DFT results

Crystal & Symmetry & Functional & Bulk modulus K [GPa] \\
\hline
Hg₅SSe₂Te₂ & R3m, rhombohedral & PBEsol & 47 \\
In₄PBi₂Sb & P4̄m2, tetragonal & PET-OMAD-S (machine-learned potential) & 41 \\